Calculated properties

With HSE06+D3(BJ), we obtain for Ti2Sn3S10 (space group P-3m1) (remark: without LO-TO splitting) a highest optical phonon frequency at Γ of 398 1/cm.
Calculations on AlB2N3 (space group Imm2) with r2SCAN0 yield a computed E_g^dir of 5.880 eV.
With LAK, we obtain for NbMo2Pt (space group P4/mmm) an average volume per atom of 17 Å^3/atom.
Calculations on InAl2P3 (space group I-4m2) with DFT-HSE06 yield a computed VBM–CBM gap of 2.3 eV.
Calculations on La2CrCoO6 (space group R-3) with DFT-HSE06 yield a computed VBM–CBM gap of 1.9 eV.
With DFT-HSE06, we obtain for HgCd3Te4 (space group Amm2) an average volume per atom of 35 Å^3/atom.
With TM, we obtain for Ga2SnTe (space group I-42d) an electron effective mass of 0.02 mₑ.
With DFT-HSE06, we obtain for LaYNi4In2 (space group P-6m2) a computed VBM–CBM gap of 0.0 eV.